formula & space group & functional & result \\
\hline
CeNiBi2 & P4/nmm & r2SCAN+rVV10 & minimum nickel–bismuth bond distance d$_{min}$ 2.64 Å; minimum cerium–nickel bond distance d$_{min}$ 3.17 Å; shortest Bi–Bi distance 3.21 Å \\
monoclinic Ag$_3$MgSr$_3$ & C2/m & DFT (r2SCAN) & minimum magnesium–silver bond distance d$_{min}$ 2.79 Å; shortest Ag–Ag distance 2.86 Å; minimum strontium–silver bond distance d$_{min}$ 3.32 Å \\
rhombohedral AsAuBi$_2$ & R$\bar{3}$m & r2SCAN+rVV10 & minimum gold–bismuth bond distance d$_{min}$ 2.93 Å; minimum bismuth–arsenic bond distance d$_{min}$ 2.97 Å \\
KTc(PO4)2 & R-3 & DFT (r2SCAN) & minimum phosphorus–oxygen bond distance d$_{min}$ 1.48 Å; minimum technetium–oxygen bond distance d$_{min}$ 1.94 Å; minimum potassium–oxygen bond distance d$_{min}$ 2.94 Å \\
La3RhGe & Pnma & DFT (r2SCAN) & minimum lanthanum–rhodium bond distance d$_{min}$ 2.85 Å; minimum lanthanum–germanium bond distance d$_{min}$ 3.15 Å \\
Ti4N3 & I4/mmm & DFT (r2SCAN) & minimum titanium–nitrogen bond distance d$_{min}$ 2.00 Å \\
monoclinic I$_6$In$_2$K$_3$Tl & C2/m & r2SCAN+rVV10 & minimum indium–iodine bond distance d$_{min}$ 3.48 Å; minimum potassium–iodine bond distance d$_{min}$ 3.48 Å; minimum thallium–iodine bond distance d$_{min}$ 3.50 Å \\
tetragonal Bi$_2$La$_7$N$_2$Si & I4/mmm & r2SCAN+rVV10 & minimum lanthanum–nitrogen bond distance d$_{min}$ 2.42 Å; minimum lanthanum–silicon bond distance d$_{min}$ 3.40 Å; minimum lanthanum–bismuth bond distance d$_{min}$ 3.42 Å \\
MgZrTi2C & P4/mmm & DFT (r2SCAN) & minimum titanium–carbon bond distance d$_{min}$ 2.14 Å; minimum zirconium–carbon bond distance d$_{min}$ 2.28 Å; minimum magnesium–zirconium bond distance d$_{min}$ 3.03 Å \\
monoclinic C$_4$H$_4$N$_2$S$_2$ & P2$_1$/c & r2SCAN+rVV10 & minimum hydrogen–nitrogen bond distance d$_{min}$ 1.03 Å; minimum carbon–hydrogen bond distance d$_{min}$ 1.08 Å; minimum carbon–nitrogen bond distance d$_{min}$ 1.36 Å; minimum carbon–sulfur bond distance d$_{min}$ 1.67 Å \\
orthorhombic AuFe$_2$Y$_6$ & Immm & DFT (r2SCAN) & shortest Fe–Fe distance 2.17 Å; minimum yttrium–iron bond distance d$_{min}$ 2.85 Å; minimum yttrium–gold bond distance d$_{min}$ 3.06 Å \\
cubic Br$_6$Fr$_2$RbSc & Fm$\bar{3}$m & r2SCAN+rVV10 & minimum scandium–bromine bond distance d$_{min}$ 2.63 Å; minimum rubidium–bromine bond distance d$_{min}$ 3.18 Å; minimum francium–bromine bond distance d$_{min}$ 4.12 Å \\
irarsite (AsIrS) & P2$_1$3 & DFT (r2SCAN) & minimum arsenic–sulfur bond distance d$_{min}$ 2.31 Å; minimum iridium–sulfur bond distance d$_{min}$ 2.42 Å \\
hexagonal Bi$_2$CuHf$_6$ & P$\bar{6}$2m & DFT (r2SCAN) & minimum hafnium–copper bond distance d$_{min}$ 2.62 Å; minimum hafnium–bismuth bond distance d$_{min}$ 3.02 Å \\
monoclinic CaK$_3$O$_6$Tl$_2$ & C2/m & DFT (r2SCAN) & minimum thallium–oxygen bond distance d$_{min}$ 2.24 Å; minimum calcium–oxygen bond distance d$_{min}$ 2.36 Å; minimum potassium–oxygen bond distance d$_{min}$ 2.67 Å \\
monoclinic CsHgS$_2$Tl & P2/c & r2SCAN+rVV10 & minimum mercury–sulfur bond distance d$_{min}$ 2.37 Å; minimum thallium–sulfur bond distance d$_{min}$ 2.83 Å; minimum cesium–sulfur bond distance d$_{min}$ 3.50 Å \\
orthorhombic Co$_2$FeHf$_2$ & Immm & DFT (r2SCAN) & minimum iron–cobalt bond distance d$_{min}$ 2.35 Å; minimum hafnium–cobalt bond distance d$_{min}$ 2.65 Å \\
Mg3Ru2PdSn3 & P-62m & DFT (r2SCAN) & minimum magnesium–palladium bond distance d$_{min}$ 2.63 Å; minimum magnesium–ruthenium bond distance d$_{min}$ 2.74 Å; minimum ruthenium–tin bond distance d$_{min}$ 2.85 Å \\
L21 Co$_2$CrGa & - & DFT (r2SCAN) & minimum cobalt–chromium bond distance d$_{min}$ 2.46 Å; minimum cobalt–gallium bond distance d$_{min}$ 2.46 Å \\
monoclinic Cu$_4$MnZn & C2/m & DFT (r2SCAN) & shortest Cu–Cu distance 2.54 Å; minimum copper–zinc bond distance d$_{min}$ 2.57 Å; minimum manganese–copper bond distance d$_{min}$ 2.58 Å \\
hexagonal Fe$_6$Si$_6$Ti & P6/mmm & DFT (r2SCAN) & minimum iron–silicon bond distance d$_{min}$ 2.40 Å; shortest Si–Si distance 2.46 Å; minimum titanium–silicon bond distance d$_{min}$ 2.66 Å \\
triclinic C$_8$H$_4$FN$_3$O$_3$ & P$\bar{1}$ & r2SCAN+rVV10 & shortest C–C distance 1.37 Å \\
Fr2RbAt3 & P-3m1 & r2SCAN+rVV10 & minimum rubidium–astatine bond distance d$_{min}$ 3.77 Å; minimum francium–astatine bond distance d$_{min}$ 3.97 Å \\
cubic F$_6$MgRb$_2$V & Fm$\bar{3}$m & r2SCAN+U & minimum magnesium–fluorine bond distance d$_{min}$ 2.01 Å; minimum vanadium–fluorine bond distance d$_{min}$ 2.11 Å; minimum rubidium–fluorine bond distance d$_{min}$ 2.91 Å \\
Ca7Tl2PbN2 & Cmmm & DFT (r2SCAN) & minimum calcium–nitrogen bond distance d$_{min}$ 2.30 Å; shortest Tl–Tl distance 3.29 Å; minimum calcium–lead bond distance d$_{min}$ 3.40 Å \\
trigonal BaBi$_2$Sr$_2$ & P$\bar{3}$m1 & r2SCAN+rVV10 & minimum strontium–bismuth bond distance d$_{min}$ 3.33 Å; minimum barium–bismuth bond distance d$_{min}$ 3.72 Å \\
monoclinic Mn$_2$Te$_4$V & C2/m & DFT (r2SCAN) & minimum manganese–tellurium bond distance d$_{min}$ 2.77 Å; minimum vanadium–tellurium bond distance d$_{min}$ 2.77 Å \\
monoclinic ordered Ba$_2$SeBr$_{0.5}$Cl$_{0.5}$ & P2/m & r2SCAN+rVV10 & minimum barium–selenium bond distance d$_{min}$ 3.19 Å; minimum barium–chlorine bond distance d$_{min}$ 3.28 Å; minimum barium–bromine bond distance d$_{min}$ 3.31 Å \\
La8Mg2In & C2/m & DFT (r2SCAN) & minimum lanthanum–magnesium bond distance d$_{min}$ 3.35 Å; minimum lanthanum–indium bond distance d$_{min}$ 3.39 Å \\
orthorhombic NbSn$_2$Ti$_3$ & Cmmm & DFT (r2SCAN) & minimum titanium–tin bond distance d$_{min}$ 2.81 Å; minimum titanium–niobium bond distance d$_{min}$ 2.88 Å \\
Hf3Fe2Ru & P4/mmm & DFT (r2SCAN) & minimum hafnium–iron bond distance d$_{min}$ 2.72 Å; minimum hafnium–ruthenium bond distance d$_{min}$ 2.78 Å \\
Cs2Ga2TeS3 & Cm & r2SCAN+rVV10 & minimum gallium–sulfur bond distance d$_{min}$ 2.27 Å; minimum gallium–tellurium bond distance d$_{min}$ 2.61 Å; minimum cesium–sulfur bond distance d$_{min}$ 3.44 Å \\